{"compound": "clean Ni(111) single-crystal surface", "system": "ordered monolayer of the thiol C11H25NS (R-SH → RS* + ½ H2, R = 11-aminoundecyl), areal density 5.5 nm⁻², 2-molecule supercell", "method": "optB88-vdW on rev-vdW-DF2 geometries", "remark": "this kind of calculation missed its lab check; such changes were mostly too negative; noisy by about 0.05 eV", "work-function modification Δϕ due to the coating [eV]": -1.61}
{"compound": "clean Re(0001) single-crystal surface", "system": "ordered monolayer of the phosphonic acid C6H7O3P (R-PO(OH)2 → RPO3H* + ½ H2, R = phenyl), areal density 3.81 nm⁻², 2-molecule supercell", "method": "rev-vdW-DF2", "remark": "this kind of calculation missed its lab check; such changes were mostly too negative", "work-function modification Δϕ due to the coating [eV]": -2.65}
{"compound": "clean NiAl(110) surface", "system": "ordered monolayer of the amine C4H11N (R-NH2 → RNH2*, R = butyl), areal density 3.46 nm⁻², 2-molecule supercell", "method": "rev-vdW-DF2", "remark": "this kind of calculation missed its lab check; such changes were mostly too negative", "work-function modification Δϕ due to the coating [eV]": -2.47}
{"compound": "bare RuAl(110)", "system": "ordered monolayer of the phosphonic acid C12H27O3P (R-PO(OH)2 → RPO3H* + ½ H2, R = dodecyl), 3.19 molecules per nm², 2 per cell", "method": "optB88-vdW on rev-vdW-DF2 geometries", "remark": "this kind of calculation missed its lab check; r2SCAN+rVV10's magnetism here may be an artefact; such changes were mostly too negative; noisy by about 0.05 eV", "work-function modification Δϕ due to the coating [eV]": -1.37}
{"compound": "clean Ta(110) single-crystal surface", "system": "ordered monolayer of the phosphonic acid C4H11O3P (R-PO(OH)2 → RPO3* + H2, R = butyl), areal density 3.72 nm⁻², 2-molecule supercell", "method": "r²SCAN+rVV10 on rev-vdW-DF2 geometries", "remark": "this kind of calculation missed its lab check; such changes were mostly too negative", "work-function modification Δϕ due to the coating [eV]": -2.85}
{"compound": "bare wurtzite ZnO(10-10)", "system": "ordered monolayer of the phosphonic acid C6H6F9O3P (R-PO(OH)2 → RPO3H* + H*, R = 1H,1H,2H,2H-perfluorohexyl, H* on a surface anion), 2.98 molecules per nm², 1 per cell", "method": "rev-vdW-DF2", "remark": "this kind of calculation missed its lab check; such changes were mostly too negative", "work function change upon coating (vacuum level shift, no band bending) [eV]": 0.88}
{"compound": "clean Ir(111) single-crystal surface", "system": "ordered monolayer of the phosphonic acid C8H19O3P (R-PO(OH)2 → RPO3* + H2, R = octyl), areal density 5.24 nm⁻², 1-molecule supercell", "method": "rev-vdW-DF2", "remark": "this kind of calculation missed its lab check; such changes were mostly too negative", "work-function modification Δϕ due to the coating [eV]": -2.08}
{"compound": "clean TiN(100) surface", "system": "ordered monolayer of the thiol C6H5F9S (R-SH → RS* + ½ H2, R = 1H,1H,2H,2H-perfluorohexyl), areal density 2.8 nm⁻², 1-molecule supercell", "method": "BEEF-vdW on rev-vdW-DF2 geometries", "remark": "this kind of calculation missed its lab check; such changes were mostly too negative", "work-function modification Δϕ due to the coating [eV]": 1.53}